Computed values

compound	symmetry	expt.	theory	remark	net magnetic moment [μB/atom]
CaB2O4	C2/c	-	r²SCAN	-	0.0
Ba2PdCu	P6_3/mmc	-	r2SCAN+rVV10	-	0.0
Mg4RhPt6Si6	Im-3m	-	r²SCAN	-	0.0
BeSiN2	P-42c	-	r2SCAN+rVV10	-	0.0
Na3Ag2AuS3	Cmcm	-	r²SCAN	-	0.0
Sb2SiO5	Cmc2_1	-	r2SCAN+rVV10	-	0.0
Zn3GaAl4	R-3m	-	r²SCAN	-	0.0
MgZnO2	Pmc2_1	-	r²SCAN	-	0.0
W2Tc5Ge2	P3m1	-	GGA-PBEsol	-	0.0
CoZn3	P-6m2	-	r²SCAN	the magnetic order is undecided	0.0
Li2Th2Si3	Cmcm	-	r²SCAN	-	0.0
VMoO5	P4/n	-	r2SCAN+U	-	0.0
Sr2CaGa8	Immm	-	r²SCAN	-	0.0
LiAgB2S4	I-4	-	r²SCAN	-	0.0
Li4MoO5	P-1	-	r²SCAN	-	0.0
W2IrB2	Immm	-	r2SCAN+rVV10	-	0.0
NaLi2In3Se3S3	P31m	-	r2SCAN+rVV10	-	0.0
HgBi2	P-3m1	-	r2SCAN+rVV10	-	0.0
CsLu4Ga3Sn2O15	P3	-	r2SCANh	-	0.0
AlCrP2O2N4	P-1	-	r²SCAN	-	0.0
Co5B16	Pmma	-	r²SCAN	-	0.0
RuSb4	P2_1/c	-	r2SCAN+rVV10	-	0.0
Ag2In2SeS3	C2	-	r2SCAN+rVV10	-	0.0
Li2IrF	P63/mmc	-	r2SCAN+rVV10	-	0.0
Fe3Ge	Pm-3m	saturation moment per atom = 1.65 μB (cubic L1_2 (ε1), 0 K)	revTPSS	-	1.6
Zn2SiS2	Pmn21	-	r²SCAN	-	0.0
Ca4NiO3	P4mm	-	DFT-LDA	-	0.0
HgBe4TeSe3	Cm	-	r²SCAN	-	0.0
Tl4CdNb2O8	P-4	-	HSE	-	0.0
TiRe2O6	P-31m	-	r²SCAN	-	0.0
Cs4B6Sb11	R3	-	HSE	-	0.0
Co2OsGe4	I4_1/a	-	r²SCAN	-	0.0